* monoclinic Ga$_2$SeS (P2$_1$/m): r2SCAN+D3(BJ) (remark: doubtful) compression modulus 24 GPa